Computed values

## Li$_{4}$MnTaO$_{6}$ in C2
r2SCAN+U results
magnetic moment: 0.33 μB per atom

## Y$_{2}$RhPt in Amm2
DFT (r2SCAN) results
elastic constant (C11): 138 GPa
elastic constant (C12): 97.2 GPa
elastic constant (C13): 105 GPa
elastic constant (C22): 131 GPa
elastic constant (C23): 68.6 GPa
elastic constant (C33): 161 GPa

## Cr$_{2}$PaTiO$_{8}$ in I$\bar{4}$m2
hybrid DFT (HSE06) results
calculated band gap: 2.26 eV

## Ca$_{8}$PdAu$_{2}$ in C2/m
DFT (r2SCAN) results
states at the Fermi level per eV per atom of its element (Ca 3d): 0.71
states at the Fermi level per eV per atom of its element (Pd 4d): 0.082
states at the Fermi level per eV per atom of its element (Au 5d): 0.047

## TiTa$_{2}$Se$_{4}$ in C2/m
DFT (r2SCAN) results
bulk modulus: 92 GPa

## Sn$_{3}$S$_{4}$ in R$\bar{3}$m
hybrid DFT (HSE06) results
calculated band gap: 0.00 eV

## Ca2SnIrO6 in P21/c
DFT (r2SCAN) results
elastic constant (C44): 84.0 GPa
elastic constant (C55): 60.5 GPa
elastic constant (C66): 88.7 GPa
elastic constant (C15): 0.7 GPa
elastic constant (C25): -3.8 GPa
elastic constant (C35): 13.6 GPa

## Ba3MnUS6 in R-3c
r2SCAN+rVV10 results
mean Bader charge (Ba): 1.48 e
mean Bader charge (Mn): 1.23 e
mean Bader charge (U): 2.06 e
mean Bader charge (S): -1.29 e

## Na$_{4}$La$_{3}$NpTe$_{8}$ in R$\bar{3}$m
r2SCAN+rVV10 results
electrons per atom (filled shells, La 5d): 1.8
electrons per atom (filled shells, La 4f): 0.2
band centre from the valence band top (filled shells, La 4f): -1.35 eV
electrons per atom (filled shells, Np 6d): 1.9
electrons per atom (filled shells, Np 5f): 4.2
band centre from the valence band top (filled shells, Np 5f): -0.57 eV

## Sr$_{2}$CuAl in R3m
r2SCAN+rVV10 results
interband ε2 (3 eV): 3.1
interband ε2 (5 eV): 2.8

## Hf$_{2}$MoIr in P4/mmm
DFT (r2SCAN) results
absorption of a small sphere in water (400 to 700 nm): 14 μm²/μm³
absorption of a small sphere in water (700 to 1350 nm): 4.3 μm²/μm³

## Ta$_{2}$VF$_{12}$ in P$\bar{1}$
r2SCAN+U+rVV10 results
mean Bader basin volume (Ta): 8.7 Å³
mean Bader basin volume (V): 10.2 Å³
mean Bader basin volume (F): 14.4 Å³